DFT results

* Sr2CP2Cl2 in C2/m, No. 12, -3% biaxial strain in the (001) plane: DFT (PBE) lowest optical phonon at the zone centre (negative if imaginary) 50.40 cm⁻¹
* Ta3S4 in C2/m, No. 12, +2% uniaxial strain along [100]: DFT (PBE) volume 17.7 Å³ per atom
* YPt2Sb2 in I4/mmm, No. 139: PET-OMat-S (machine-learned potential) (remark: without LO-TO splitting) highest zone-center phonon 199 cm⁻¹
* ZrTi3Si2Ge2 in Pmmm, No. 47: DFT (PBE) density of states within about 0.2 eV of the Fermi level 0.588 states/eV per atom